Calculated properties

formula; system; theory; remark; result
a-HfO2 on a-In3GaZn2O8; model's only O atom bonded to one Ga, one Hf and one Zn in the amorphous In3GaZn2O8 in a stack; PBEsol on HSE06 geometries; "atoms' shifts narrowly missed their lab check; one small model of the interface"; O 1s initial-state CLS with respect to the average line position in the a-In3GaZn2O8 interior -0.32 eV
amorphous indium-zinc oxide (1:1 In:Zn); "O atom (neighbours Zn at 1.99 Å (which has 3 O), In at 2.08 Å (5 O), In at 2.11 Å (5 O), Zn at 2.42 Å (4 O); 2.39 Å from the defect) at an O vacancy (charge 0; the missing O was bonded to 1 In and 3 Zn; nearest metals Zn at 1.5 Å, Zn at 1.7 Å, Zn at 1.7 Å, Zn at 2.7 Å and In at 3.0 Å)"; r2SCAN; "not checked against measurements; a learned potential made the glass; it may ionize in a larger cell; includes a lasting rearrangement of the glass; with the core hole its sign may differ"; "initial-state contribution to the O 1s binding energy shift from the average over O atoms in the defect-free film 0.28 eV; O 1s binding energy shift without final-state effects, relative to the same atom in the absence of the defect 0.21 eV"
InGaZnO4 (amorphous); "O atom (bonded to 2 In and 1 Ga; 2.80 Å from the defect) at an O vacancy (charge 0; the missing O was bonded to 2 In and 1 Ga; nearest metals In at 1.9 Å, In at 1.9 Å, Ga at 3.0 Å, In at 3.1 Å and Ga at 3.5 Å)"; r2SCAN; "not checked against measurements; a learned potential made the glass; with the core hole its sign may differ"; "initial-state contribution to the O 1s binding energy shift from the average over O atoms in the defect-free film -0.17 eV; O 1s binding energy shift without final-state effects, relative to the same atom in the absence of the defect 0.22 eV"
In-Ga-Zn oxide (amorphous, 3:1:2 metal atomic ratio); "O atom (bonded to 3 In and 1 Zn; 2.78 Å from the defect) at interstitial H (charge -1; as a hydroxyl; nearest metals In at 2.3 Å, In at 2.4 Å, In at 2.4 Å, In at 2.8 Å and In at 2.9 Å)"; r2SCAN; "not checked against measurements; a learned potential made the glass; it may ionize in a larger cell; metals trap two of the electrons, and in HSE06 such forms are almost never as stable as charge +1; without the cell's charged background, about 0.2 eV higher per unit of positive charge; with the core hole its sign may differ"; "initial-state contribution to the O 1s binding energy shift from the average over O atoms in the defect-free film -0.48 eV; O 1s binding energy shift without final-state effects, relative to the same atom in the absence of the defect 0.05 eV"